Cd5ZnS4Te2 (space group P3m1), P atom occupying a Te lattice site (site 2 of 2), on 1 of 8 sublattice sites
functional: SevenNet-l3i5 (machine-learned potential)
substitution energy: 0.81 eV

In3Ga4As2Sb5 (space group P1), Ge atom occupying an As lattice site (next to 3 Ga and 1 In), on 1 of 4 sublattice sites
functional: AM05
remark: doubtful: it includes the strain energy of another functional's geometry
substitution energy: 0.77 eV

rhombohedral potassium niobate (space group R3m), Se atom occupying a Nb lattice site, on 1 of 9 sublattice sites
functional: GGA-PBEsol
substitution energy: 8.64 eV

MoSi2-type Ti2Pd (space group I4/mmm), Al atom occupying a Ti lattice site, on 1 of 18 sublattice sites
functional: SG4
remark: doubtful: it includes the strain energy of another functional's geometry
substitution energy: -0.42 eV

ScHf2ZrN4 (space group P2/m), S atom occupying a N lattice site (next to 3 Hf, 1 Sc and 2 Zr), on 1 of 16 sublattice sites
functional: MACE-MPA-0 (machine-learned potential)
substitution energy: 2.24 eV

InGa4AlP6 (space group C2), Cd substituting for In, 1 in 4
functional: GGA-PBEsol
remark: doubtful
substitution energy: 0.99 eV

Pt7NiSi8 (space group Pm), Fe atom occupying a Pt lattice site (site 7 of 7), on 1 of 14 sublattice sites
functional: GGA-PBEsol
substitution energy: 0.16 eV

CuH3NCl (space group I2_13), O atom occupying a Cl lattice site, on 1 of 8 sublattice sites
functional: HSE
substitution energy: 2.91 eV

Ag3SbS2Se2 (space group C2), As atom occupying a S lattice site, on 1 of 8 sublattice sites
functional: GGA-PBEsol
substitution energy: 0.98 eV

BaCa2Mg (space group P4/mmm), In atom occupying a Mg lattice site, on 1 of 8 sublattice sites
functional: WC
substitution energy: -1.06 eV

NaCrSe2 (space group P-3m1), Co atom occupying a Cr lattice site, on 1 of 9 sublattice sites
functional: HSE
substitution energy: 1.65 eV

YSc3In2N6 (space group P-3m1), Sn substituting for In, 1 in 8
functional: PET-MAD-S 1.6+D3(BJ) (machine-learned potential)
substitution energy: 0.20 eV

Ru6CoAg (space group P4/mmm), Pd atom occupying a Co lattice site, on 1 of 4 sublattice sites
functional: r²SCAN
substitution energy: 0.23 eV

Hf2Nb2S5Te3 (space group Pm), As atom occupying a Te lattice site (site 3 of 3), on 1 of 6 sublattice sites
functional: HSE06+D3(BJ)
substitution energy: 0.57 eV

Mg3Y3CuSi2 (space group P-62m), Lu atom occupying an Y lattice site, on 1 of 9 sublattice sites
functional: GGA-PBEsol
substitution energy: 0.21 eV

ZrCoNiSn (space group F-43m), Fe atom occupying a Co lattice site, on 1 of 8 sublattice sites
functional: SevenNet-l3i5 (machine-learned potential)
substitution energy: 0.18 eV

akimotoite (magnesium metasilicate), Ca atom occupying a Mg lattice site, on 1 of 8 sublattice sites
functional: HSE
remark: doubtful: it includes the strain energy of another functional's geometry
substitution energy: 0.45 eV

cadmium stannate (Cd2SnO4) (space group Pbam), Co atom occupying a Sn lattice site, on 1 of 4 sublattice sites
functional: GAM
remark: doubtful: it includes the strain energy of another functional's geometry
substitution energy: 4.41 eV

CdC2O4 (space group P21/c), B substituting for C, 1 in 8
functional: GGA-PBEsol
substitution energy: -0.32 eV

SbS (space group P-3m1), As atom occupying a Sb lattice site (site 2 of 3), on 1 of 24 sublattice sites
functional: OFR2
remark: doubtful: it includes the strain energy of another functional's geometry
substitution energy: 0.32 eV

Ba2SrMgO (space group P4/mmm), K atom occupying a Ba lattice site, on 1 of 12 sublattice sites
functional: HSE
substitution energy: 0.56 eV

indium vanadate-V, Sc atom occupying a vanadium lattice site, on 1 of 4 sublattice sites
functional: r2SCAN-L
remark: doubtful: it includes the strain energy of another functional's geometry
substitution energy: 1.69 eV

orthorhombic magnesium germanium nitride (space group Pna2_1), Pd atom occupying a Ge lattice site, on 1 of 8 sublattice sites
functional: r²SCAN
substitution energy: 5.69 eV

La2Te5 (space group P2_1/m), Cl atom occupying a Te lattice site (site 5 of 5), on 1 of 20 sublattice sites
functional: r2SCAN+D3(BJ)
substitution energy: -0.41 eV

Ti3AlC (space group Pm-3m), Mg substituting for Al, 1 in 8
functional: DFT-LDA
remark: doubtful: it includes the strain energy of another functional's geometry
substitution energy: 1.21 eV

tetragonal strontium hafnate, Mo atom occupying a Sr lattice site, on 1 of 8 sublattice sites
functional: GGA-PBEsol
remark: doubtful: the cell's symmetry or starting geometry may have kept it from a lower structure
substitution energy: 8.17 eV

RhBiS2 (space group R-3m), Cl atom occupying a S lattice site, on 1 of 14 sublattice sites
functional: r²SCAN
substitution energy: 0.07 eV

magnesium sesquicarbide (Mg2C3) (space group P2_1/c), Cl atom occupying a C lattice site (2-fold site), on 1 of 18 sublattice sites
functional: GGA-PBEsol
substitution energy: 4.49 eV

Rh3Co13 (space group P-6m2), Mn atom occupying a Rh lattice site (site 1 of 2), on 1 of 9 sublattice sites
functional: r²SCAN
substitution energy: -0.01 eV

Nb3S4 (space group P6_3/m), N atom occupying a S lattice site (6-fold site), on 1 of 16 sublattice sites
functional: r²SCAN
remark: doubtful
substitution energy: 1.48 eV

Ba4Ir2O9 (space group P-3m1), Br atom occupying an O lattice site (5-fold site), on 1 of 18 sublattice sites
functional: DFT-LDA
remark: doubtful: it includes the strain energy of another functional's geometry
substitution energy: 1.36 eV

Y2IrIn (space group P4/mmm), Hg atom occupying an In lattice site, on 1 of 8 sublattice sites
functional: r2SCAN+SOC
remark: doubtful: it includes the strain energy of another functional's geometry
substitution energy: 0.01 eV